Simulation summary

a regular Si-O bond near the interface of SiO2 on 4H-SiC(11-20), 0.2 Å into the 4H-SiC from interface 1, total charge 0, reaction: Si-O + H2O → Si-OH + H-O by r2SCAN (remark: one path at one site in one model; may include a change elsewhere in the stack; the products have a lower arrangement; not checked against measurements) → energy of the reaction-path end point relative to the neutral site and H₂O at infinite separation 1.69 eV